HSE06 + spin-orbit coupling gives WMoSeS3 in P3m1 a undoped Seebeck coefficient (600 K) of -206 μV/K and a undoped Seebeck coefficient (900 K) of -131 μV/K.
r2SCAN + spin-orbit coupling predicts that negative charge carriers (e⁻) in K4CdAs2 in #166 (remark: The undoped crystal's own electrons and holes change the coefficient by 10 μV/K or more up to 10¹⁸ per cm³ at 900 K, and the second set's often at heavier doping and lower temperature too. Those values hang on the gap, and on giving electrons and holes the same relaxation time. r2SCAN usually makes a gap too narrow. HSE06 gives these bands a gap of 1.28 eV) has a Seebeck coefficient at 300 K (doping 1e+18 per cm³) of -324 μV/K, a Seebeck coefficient at 300 K (doping 1e+19 per cm³) of -145 μV/K and a Seebeck coefficient at 300 K (doping 1e+20 per cm³) of -40 μV/K.
r2SCAN predicts that Zn2MoO4(SeO3) in #4 has a largest Pockels coefficient of 2.57 pm/V, a largest n3r of 17.7 pm/V and a largest n3r over the permittivity along the field of 2.03 pm/V.
r2SCAN + spin-orbit coupling predicts that Sb4Se3 in R-3m (remark: The undoped crystal's own electrons and holes change the coefficient by 10 μV/K or more up to 10¹⁹ per cm³ at 300 K, up to 10²⁰ at 600 K and up to 10²⁰ at 900 K, and the second set's often at heavier doping and lower temperature too. Those values hang on the gap, and on giving electrons and holes the same relaxation time. r2SCAN usually makes a gap too narrow. HSE06 gives these bands a gap of 0.04 eV) has a undoped conductivity over relaxation time (300 K) of 1.6 ×10¹⁸ per Ω m s, a undoped conductivity over relaxation time (600 K) of 6.8 ×10¹⁸ per Ω m s and a undoped conductivity over relaxation time (900 K) of 14 ×10¹⁸ per Ω m s.